According to mBEEF, VGeO4 (I4_1md) (remark: doubtful: it includes the strain energy of another functional's geometry) has a heat of formation of -2.23 eV/atom. At the hybrid DFT (HSE06) level, Ta2NbAl2 (P4/mbm) (remark: doubtful: it includes the strain energy of another functional's geometry) shows a heat of formation of -0.31 eV/atom. At the vdW-DF3-opt1 level, Cs2SnF6 (Fm-3m) shows a heat of formation of -2.93 eV/atom. According to PET-OMat-S (machine-learned potential), SrIn2Bi (Pmmn) has a heat of formation of -0.34 eV/atom. According to LAK, ordered AlAs0.75Sb0.25 (Cm) has a heat of formation of -0.46 eV/atom. At the r2SCAN+rVV10 level, RhNi3 (Pmmn) (remark: doubtful: it includes the strain energy of another functional's geometry) shows a heat of formation of 0.02 eV/atom. According to DFT (LDA), Y2AuZn (Fm-3m) (remark: doubtful: it includes the strain energy of another functional's geometry) has a heat of formation of -0.60 eV/atom. At the DFT (LDA) level, Ca2AuBi (Fm-3m) (remark: doubtful: it includes the strain energy of another functional's geometry) shows a heat of formation of -0.85 eV/atom. At the MACE-MPA-0 (machine-learned potential) level, ordered Y2OI0.5Br1.5 (Cm) (remark: doubtful: it includes the strain energy of another functional's geometry) shows a heat of formation of -2.29 eV/atom. At the PET-OMat-S (machine-learned potential) level, Zr2Pt2GaBi (I-42d) shows a heat of formation of -0.86 eV/atom. According to MACE-MPA-0 (machine-learned potential), Rb2SrZn2Se3S (Cm) has a heat of formation of -1.20 eV/atom. At the DFT-PBEsol level, Fe4Al3 (I4/mmm) shows a heat of formation of -0.22 eV/atom. According to DFT (r2SCAN), TiAgCuAl (P4mm) has a heat of formation of -0.16 eV/atom. According to PET-OMat-S (machine-learned potential), MnRh3Pt (P2_1/m) (remark: not the ground state) has a heat of formation of -0.13 eV/atom. At the r2SCAN-L level, Ba2PtCuZn6 (R-3m) (remark: doubtful: it includes the strain energy of another functional's geometry) shows a heat of formation of -0.34 eV/atom. At the MACE-MPA-0 (machine-learned potential) level, LaScRu2O6 (R3) shows a heat of formation of -2.15 eV/atom. At the hybrid DFT (HSE06) level, MgAlNO (Pca2_1) shows a heat of formation of -2.08 eV/atom. At the DFT (r2SCAN) level, Pt2GeSi2 (P21/m) shows a heat of formation of -0.45 eV/atom. According to LAK, Rb3K3Cd6As5P (P31m) (remark: doubtful: it includes the strain energy of another functional's geometry) has a heat of formation of -0.52 eV/atom. At the PET-OMat-S (machine-learned potential) level, TaWCo3 (Cc) shows a heat of formation of -0.06 eV/atom. According to DFT-PBEsol, AuSnSbTe3 (P2_1/m) has a heat of formation of -0.11 eV/atom. At the DFT (r2SCAN) level, ordered Hf0.25Ti0.25Zr0.5Se0.5Te1.5 (P1) (remark: doubtful: it includes the strain energy of another functional's geometry) shows a heat of formation of -1.10 eV/atom. According to DFT-PBEsol, LaIrO5 (C2/c) (remark: doubtful) has a heat of formation of -1.58 eV/atom. At the DFT-PBEsol level, Cs2In2As2O (C2/m) shows a heat of formation of -0.77 eV/atom.